DFT results

* Ru(CH2CHCH2) + O → Ru(CH2CCH2) + OH reaction with all species adsorbed on Ru(0001): RPBE//rev-vdW-DF2 (remark: this method puts whole depositions too far uphill) reaction energy (each species adsorbed separately) 1.16 eV
* SiO2(101) surface (α-cristobalite) bearing 4.9 OH/nm² as single silanols, reaction O-SiMe3* + OH → O-SiMe2(CH2)* + H2O (hydrogen abstraction by a radical; following O-H* + SiMe3(NMe2) → O-SiMe3* + HNMe2; the grafted Si is bonded to one O of the surface), cell cross-section 1.63 nm² parallel to the surface: r2SCAN+rVV10 (remark: not checked against measurements) reaction energy (from the separated reactants to the separated products) -0.82 eV, reaction energy (from the separated reactants to the adsorbed products, before desorption) -0.94 eV, desorption energy of the gaseous product 0.12 eV